Computed values

| formula | symmetry | case | theory | remark | result |
|---|---|---|---|---|---|
| RbMgSb | P4/nmm | - | PET-OMAD-S (machine-learned potential) | - | G_H 12.94 GPa; modulus of elasticity (Hill average) 32.24 GPa; C11 45.57 GPa; C12 8.88 GPa; C13 13.03 GPa; C33 30.95 GPa |
| Zn2Cd2S3Se | Pmm2 | - | MACE-MPA-0 (machine-learned potential) | - | G_H 21.29 GPa; modulus of elasticity (Hill average) 56.59 GPa; Poisson's ratio (Voigt–Reuss–Hill average) 0.329; longitudinal wave speed c_L in a polycrystal 4.263 km s⁻¹; polycrystalline shear wave velocity 2.150 km s⁻¹; Debye temperature derived from elastic moduli 249.1 K |
| Rb₃K₂LiAs₂ | R-3m | on the lattice of Rb3K2LiSb2 | DFT-r2SCAN | - | G_H 4.84 GPa; modulus of elasticity (Hill average) 11.95 GPa; C11 17.61 GPa; C12 6.26 GPa; C13 1.37 GPa |
| Au₈Zn₂Tl | C2/m | - | PET-MAD-S 1.6 (machine-learned potential) | doubtful: it relaxed to a cell whose proportions differ from the given one's by over 8% | G_H 17.43 GPa; modulus of elasticity (Hill average) 49.33 GPa; Poisson's ratio (Voigt–Reuss–Hill average) 0.415; longitudinal wave speed c_L in a polycrystal 2.760 km s⁻¹; polycrystalline shear wave velocity 1.053 km s⁻¹; Debye temperature derived from elastic moduli 134.8 K |